{"compound": "B20 NiSi", "space_group": "P213", "system": "In substituting for Si, 12.5% In", "method": "DFT (LDA)", "D(E) averaged from about 0.4 eV below to about 0.4 eV above EF [states/eV per atom]": 0.377}
{"compound": "TiSiO4 (titanium orthosilicate)", "space_group": "P21", "system": "(0 0 1) face, film 4.8 angstroms in thickness", "method": "RPBE", "VBM depth below vacuum [eV]": 5.81}
{"compound": "L12 Pt3Fe", "space_group": "Pm-3m", "system": "(1 1 1) face, film 4.5 angstroms in thickness", "method": "DFT-PBEsol", "remark": "not the ground state", "surface energy σ [J m-2]": 1.94}
{"compound": "ordered Ga0.6Al0.4P", "space_group": "Cm", "system": "neutral aluminum vacancy (V_{Al}) (site 2 of 2), 30-atom supercell", "method": "DFT-PBEsol", "average outward displacement of the defect's nearest neighbors [Å]": -0.203, "maximum host-atom displacement [Å]": 0.212}
{"compound": "NbWSe4", "space_group": "Pmmn", "system": "neutral W-on-Nb antisite, 24-atom cell, from the pure elements", "method": "PBE+D3(BJ)", "energy of formation [eV]": 0.87}
{"compound": "Fe2Co4Ni", "system": "(100) film, about 10 Å thick (on the ordered crystal's own axes)", "method": "DFT-PBEsol", "D(E) averaged from about 0.2 eV below to about 0.2 eV above EF [states/eV per atom]": 1.093, "spin polarization near EF [%]": -66.02, "maximum local spin moment [Bohr magnetons]": 2.641}
{"compound": "KAgCu6O4", "space_group": "R-3m", "method": "DFT-PBEsol", "V/N [Å^3/atom]": 15.1}
{"compound": "ordered Ba0.8Sr0.2", "space_group": "I4/m", "method": "DFT-PBE", "D(E) averaged from about 0.2 eV below to about 0.2 eV above EF [states/eV per atom]": 1.222, "Hill shear modulus [GPa]": 13.81, "Hill-averaged Young's modulus [GPa]": 33.01, "second-order elastic constant C11 [GPa]": 35.94, "second-order elastic constant C12 [GPa]": 7.09, "second-order elastic constant C13 [GPa]": 11.10}
{"compound": "CuPt-ordered In0.5Ga0.5Sb", "space_group": "R3m", "system": "(11-20) face, film 11.2 angstroms in thickness", "method": "DFT-PBE", "VBM depth below vacuum [eV]": 4.49}
{"compound": "InGaMgO4", "space_group": "R3m", "system": "(11-20) face, film 6.7 angstroms in thickness", "method": "DFT-r2SCAN", "VBM depth below vacuum [eV]": 6.28}
{"compound": "zinc-blende aluminum phosphide", "system": "(1 1 0) face, film 3.9 angstroms in thickness", "method": "SCAN", "remark": "doubtful: it includes the strain energy of another functional's geometry", "surface energy σ [J m-2]": 0.85}
{"compound": "α-Al2O3", "space_group": "R-3c", "system": "(0001) surface, 4.4 Å film", "experiment": "bulk Al2O3 (α (sapphire), R-3c): band gap 8.8 eV", "method": "PBE0@PBE", "calculated energy band gap [eV]": 5.78}
{"compound": "CdSnAs2 (cadmium tin arsenide)", "space_group": "R-3m", "system": "(11-20) face, film 4.0 angstroms in thickness", "method": "DFT (LDA)", "surface energy σ [J m-2]": 0.61}
{"compound": "ordered Ga0.5Al0.5N", "space_group": "P3m1", "system": "(11-20) face, film 7.8 angstroms in thickness", "method": "DFT (LDA)", "electron affinity (EA) [eV]": 3.74}
{"compound": "TiGeO4", "space_group": "Cmmm", "system": "(0 1 0) face, film 16.3 angstroms in thickness", "method": "DFT-PBE", "electron affinity (EA) [eV]": 6.52}
{"compound": "ordered Zr0.5Hf0.5SSe", "space_group": "P-3m1", "system": "neutral zirconium-on-hafnium antisite defect (Zr_{Hf}), relative to the pure elements, supercell of 24 atoms", "method": "DFT (LDA)", "remark": "doubtful: it includes the strain energy of another functional's geometry", "energy of formation [eV]": -0.05}
{"compound": "HfSn2SiO8", "space_group": "Cmm2", "system": "neutral O vacancy (site 1 of 4), 24-atom cell, from the pure elements", "method": "DFT-PBE", "energy of formation [eV]": 3.75}
{"compound": "In2Ga3P2As3", "space_group": "Imm2", "system": "(010) surface, 8.1 Å film", "method": "DFT-PBEsol", "calculated energy band gap [eV]": 0.79}
{"compound": "HfTa2C3", "space_group": "P-3m1", "system": "(10-10) surface, 11.1 Å film", "method": "DFT-PBE", "vacuum work function [eV]": 4.45}
{"compound": "chalcopyrite NaPN2", "space_group": "I-42d", "method": "DFT-PBEsol", "calculated width of the largest electronic gap close to EF [eV]": 4.618, "calculated HOMO-LUMO gap [eV]": 4.618}
{"compound": "InGa2As2Sb", "space_group": "P3m1", "system": "(11-20) face, film 4.3 angstroms in thickness", "method": "DFT-PBEsol", "VBM depth below vacuum [eV]": 5.04}
{"compound": "NbAl5", "space_group": "C2/c", "system": "substitutional zinc impurity at the aluminum site (Zn_{Al}) (next to 10 Al and 2 Nb), on 1 of 30 sublattice sites", "method": "DFT-PBE", "D(E) averaged from about 0.4 eV below to about 0.4 eV above EF [states/eV per atom]": 0.330}
{"compound": "HfZrV2S8", "space_group": "C2/m", "method": "PBE+D3(BJ)", "D(E) averaged from about 0.4 eV below to about 0.4 eV above EF [states/eV per atom]": 0.490, "spin polarization near EF [%]": 68.47, "maximum local spin moment [Bohr magnetons]": 1.014, "ΔH_mix relative to HfVS4 (P2/m) and ZrVS4 (P2/m) [meV/atom]": 0.215}
{"compound": "RhPt", "space_group": "P4/mmm", "method": "DFT-PBEsol", "unit-cell edge length a [Å]": 2.728, "cell parameter along the c axis [Å]": 3.852, "density [g/cm³]": 17.26, "average nearest-neighbor distance [Å]": 2.726, "shortest interatomic contact [Å]": 2.726}